First-principles data

Within MS-PBEl, SrAuP in Pmmm (remark: doubtful: it includes the strain energy of another functional's geometry) is found to have a formation enthalpy of -0.85 eV atom⁻¹.
Within HSE, lead cadmium tin telluride (Pb3CdSnTe5) in Cm is found to have a formation enthalpy of -0.41 eV atom⁻¹.
Within PET-OMat-S (machine-learned potential), rubidium lithium rhodium hydride (Rb2LiRhH6) in P-3m1 is found to have a formation enthalpy of -0.40 eV atom⁻¹.
Within HSE, strontium palladium antimonide (SrPd2Sb) in Pnma (remark: doubtful: it includes the strain energy of another functional's geometry) is found to have a formation enthalpy of -0.98 eV atom⁻¹.
Within GGA-PBEsol, La3IrPd2Sn3 intermetallic in P-62m is found to have a formation enthalpy of -0.93 eV atom⁻¹.
Within MS1, Ag2Fe2Rh8Al3Ga in I4/mmm (remark: doubtful: it includes the strain energy of another functional's geometry) is found to have a formation enthalpy of -0.52 eV atom⁻¹.
AlSiP3 in Pnma was studied in LDA (remark: doubtful: it includes the strain energy of another functional's geometry), where its formation enthalpy equals -0.35 eV atom⁻¹.
strontium palladium germanide (SrPd2Ge2) in I4/mmm was studied in PET-OMat-S (machine-learned potential), where its formation enthalpy equals -0.71 eV atom⁻¹.
Cd3HgSn2Si2P8 in C2 was studied in PET-MAD-S 1.6 (machine-learned potential), where its formation enthalpy equals -0.15 eV atom⁻¹.
Within PET-MAD-S 1.6 (machine-learned potential), Ca2Pt2Sn intermetallic in Immm is found to have a formation enthalpy of -0.99 eV atom⁻¹.
Within GGA-PBEsol, Ni4Pt4Cu intermetallic in I4/mmm is found to have a formation enthalpy of -0.02 eV atom⁻¹.
rubidium niobium iodide (RbNbI6) in R-3 was studied in LDA, where its formation enthalpy equals -1.25 eV atom⁻¹.
ruthenium bismuth antimonide (RuBiSb) in P21/c was studied in r²SCAN, where its formation enthalpy equals -0.10 eV atom⁻¹.
In6NSb3As2 in Cm was studied in MS-PBEl (remark: doubtful: it includes the strain energy of another functional's geometry), where its formation enthalpy equals 0.02 eV atom⁻¹.
copper bismuth sulfide (CuBi2S4) in C2/m was studied in GGA-PBEsol, where its formation enthalpy equals -0.30 eV atom⁻¹.
Within GGA-PBEsol, SrGa5 intermetallic in P6/mmm is found to have a formation enthalpy of -0.29 eV atom⁻¹.
BaTi4S8 in R-3m was studied in r2SCAN+D3(BJ)-ATM, where its formation enthalpy equals -1.81 eV atom⁻¹.
ordered AgCl0.5Br0.5 in Fmm2 was studied in PBEsol+D3(BJ) (remark: doubtful: it includes the strain energy of another functional's geometry), where its formation enthalpy equals -0.26 eV atom⁻¹.
MoCo3Si2Ge2 in P1 was studied in GGA-PBEsol, where its formation enthalpy equals -0.34 eV atom⁻¹.
Within r²SCAN, YMn2GeSi in I4mm (remark: doubtful: it includes the strain energy of another functional's geometry) is found to have a formation enthalpy of -0.57 eV atom⁻¹.
Al5GaN2As4 in Cm was studied in GGA-PBEsol, where its formation enthalpy equals -0.38 eV atom⁻¹.
Within MACE-MPA-0 (machine-learned potential), V2WSi5Ge in C2 is found to have a formation enthalpy of -0.37 eV atom⁻¹.
Within GGA-PBEsol, magnesium cadmium zinc telluride (MgCdZnTe3) in Cm is found to have a formation enthalpy of -0.52 eV atom⁻¹.
Within AM05, Mo8CP3 in P422 (remark: doubtful: it includes the strain energy of another functional's geometry) is found to have a formation enthalpy of -0.24 eV atom⁻¹.
Ir4NiPd4 intermetallic in Imm2 was studied in PET-OMat-S (machine-learned potential), where its formation enthalpy equals 0.11 eV atom⁻¹.
Within r²SCAN, VNi intermetallic in P4/mmm is found to have a formation enthalpy of -0.19 eV atom⁻¹.
ordered Sc2Te2.5Se0.5 in C2 was studied in SevenNet-l3i5+D3(BJ) (machine-learned potential), where its formation enthalpy equals -1.30 eV atom⁻¹.
Within PET-MAD-S 1.6 (machine-learned potential), barium titanium rhodium phosphide (BaTiRhP2) in I-4m2 is found to have a formation enthalpy of -1.26 eV atom⁻¹.
Within r2SCAN+rVV10, IrPTe in Pbca is found to have a formation enthalpy of -0.56 eV atom⁻¹.
Within MS2, MgZnAl intermetallic in P-62m (remark: doubtful: it includes the strain energy of another functional's geometry) is found to have a formation enthalpy of -0.05 eV atom⁻¹.
Within SG4, In2AlNAs2 in P3m1 (remark: doubtful: it includes the strain energy of another functional's geometry) is found to have a formation enthalpy of 0.01 eV atom⁻¹.
Within GGA-PBEsol, imiterite (Ag2HgS2) is found to have a formation enthalpy of -0.10 eV atom⁻¹.